First-principles data

Calculations on Ag2Br4Pb (C2/m, monoclinic) with DFT-PBEsol yield a shortest Pb–neighbor distance in the first coordination shell of 3.013 Å and a first-shell Pb bond distance (max.) of 3.021 Å.
With hybrid DFT (HSE06), we obtain for lead hafnate (R3m, rhombohedral) (remark: doubtful: two programs disagree under PBEsol) a shortest Pb–neighbor distance in the first coordination shell of 2.432 Å and a first-shell Pb bond distance (max.) of 2.432 Å.
With DFT (r2SCAN), we obtain for ordered PbCdS1.5Te0.5 (Pm, monoclinic) a shortest Pb–neighbor distance in the first coordination shell of 2.738 Å and a first-shell Pb bond distance (max.) of 3.090 Å.